First-principles data

compound, space group, case, theory, remark, result
monoclinic sodium chromium titanium oxide NaCrTiO₄, P2₁/m, -, r2SCAN+rVV10, -, theoretical density 3.76 g/cm3; energy above the lowest-energy combination of other phases 34 meV atom⁻¹; cohesive energy per atom 5.79 eV/atom
orthorhombic dysprosium copper oxide Dy₂CuO₄, Cmce, -, PBEsol, 4f moments left out, net spin moment 0.0 Bohr magnetons per atom
hexagonal rubidium iron chloride RbFeCl₃, P6₃/mmc, -, r²SCAN, -, theoretical density 3.18 g/cm3; cohesive energy per atom 3.47 eV/atom
AcAlF6, R-3m, -, HSE06, -, calculated E_g^dir 9.95 eV
rhombohedral KMg(OH)₃, R3, -, r2SCAN+rVV10, -, formation enthalpy -1.7 eV/atom
orthorhombic intermetallic Zr₂NbMo, Cmmm, spin-restricted, r²SCAN, -, formation enthalpy 0.1 eV/atom
rhombohedral Lu₂CSe, R-3m, -, HSE06, -, calculated E_g^dir 0.89 eV
hexagonal thallium nickel chloride TlNiCl₃, P6₃/mmc, -, r2SCAN+rVV10, -, maximum local moment m_max 1.57 μB; spontaneous magnetization 0.00 T; energy of the lowest non-ferromagnetic order relative to the ferromagnetic state -14 meV per magnetic atom